Computed values

Formula; Space group; Method; Electronic density of states near the Fermi level (within about 0.2 eV) [states/eV per atom]; Directionally averaged bare plasma frequency [eV]; Intraband plasma frequency ωp (E ∥ ab) [eV]; c-axis Drude plasma frequency [eV]; ρ × λ (directional average) [10⁻¹⁶ Ω m²]; Resistivity–mean free path product in the basal plane [10⁻¹⁶ Ω m²]
yttrium copper germanide (YCu₃Ge); #99; r²SCAN; 0.445; 5.625; 5.307; 6.213; 11.20; 11.55